Calculated properties

- PbSbAsO6 (P312), (11-20) surface, 7.8 Å film: PBE electron affinity (EA) 4.74 eV
- MgZnSe2 (P63mc), (10-10) slab, film thickness 10.8 Å: LDA electron affinity (EA) 4.06 eV
- CaPt5 (P6/mmm): PBEsol density of states within about 0.4 eV of the Fermi energy 0.659 states/eV per atom
- BaPt5 (P6/mmm), La_Ba center, -1.5% equibiaxial strain parallel to (0001), La doping level 25%: PBE lattice constant a 5.520 angstrom, c lattice constant 4.403 angstrom, average distance from the dopant site to its 18 nearest neighbors 3.389 angstrom, volume change per atom -0.078 %
- Fe3WCo2Ni2 (Cmm2): LDA total magnetic moment per atom 0.86 μ_B/atom
- 1T-SnSSe, atomically thin sheet, number of layers: 5: LDA (remark: doubtful) electron affinity (EA) 5.28 eV
- TaNb2C3 (P-3m1), Mo substituting for Nb, 1 in 8: BLYP density of states within about 0.4 eV of the Fermi energy 0.352 states/eV per atom
- SnSi5C4Ge2 (P3m1): r2SCAN+D3(BJ)-ATM density of states within about 0.4 eV of the Fermi energy 0.126 states/eV per atom
- LiAlO2 (P41212), (001) surface, 4.7 Å film: PW91 ionization energy 6.17 eV
- MoReS2Se2 (Cm), atomically thin sheet, number of layers: 2: PBEsol density of states within about 0.2 eV of the Fermi energy 0.430 states/eV per atom
- W2GeSi3 (Amm2), (010) slab, film thickness 4.6 Å: PBE mean distance to the closest neighbouring atom 2.572 angstrom, extent of the slab's atomic coordinates along the surface normal 3.219 angstrom, minimum distance between any two atoms 2.536 angstrom
- PdTa2S3Se3 (Cm): PBE+D3(BJ) density of states within about 0.4 eV of the Fermi energy 0.165 states/eV per atom
- IrMoO5 (Amm2), neutral V_Ir center, (001) biaxial strain ε = +1.2% (indexed on the ordered crystal's axes), 28 atoms per cell: PBEsol density of states within about 0.4 eV of the Fermi energy 0.275 states/eV per atom
- Al6P2As3Sb (Cm): r²SCAN formation energy per atom -0.58 eV/atom
- Hf5Zr2N7 (R-3m): optB86b-vdW (remark: doubtful: it includes the strain energy of another functional's geometry) formation energy per atom -1.99 eV/atom
- InGaAl2O6 (R3), neutral V_Al center (site 2 of 2), pure-element reservoirs, 40-atom supercell: AM05 (remark: doubtful: it includes the strain energy of another functional's geometry) ΔEf 11.55 eV
- AgPAsI (Pmm2), (110) slab, film thickness 8.2 Å: PBE+D3(BJ) (remark: doubtful) density of states within about 0.2 eV of the Fermi energy 0.164 states/eV per atom
- NbZn3, (111) surface slab, thickness ~9 Å, Ir replacing the outermost Zn atoms: PBEsol density of states within about 0.2 eV of the Fermi energy 0.728 states/eV per atom
- In2SeS (Pm): PBE+D3 electron effective mass m* 0.11 m_0
- ScGaAlN3 (P3m1), Si_Ga center (site 2 of 2), 1 out of 6: B3LYP calculated largest Eg near the Fermi energy 3.516 eV, calculated HOMO-LUMO energy gap ΔEHL 0.000 eV
- Ba2CaWO6 (I4/m), neutral V_Ca center, pure-element reservoirs, 40-atom supercell: PBE (remark: doubtful: it includes the strain energy of another functional's geometry) ΔEf 9.06 eV
- VMnP (P4/nmm), (100) surface, 3.5 Å film: PBE total magnetic moment per atom 0.97 μ_B/atom
- HfCd, (110) surface slab, ~9 Å slab cut parallel to the {100} planes of the cubic parent structure: PBEsol WF 3.81 eV
- MgZn5O6 (P31m): rigid-ion Morse (force field) aggregate shear-wave velocity VS 2.664 km s⁻¹, Debye characteristic temperature from elastic data 394.4 K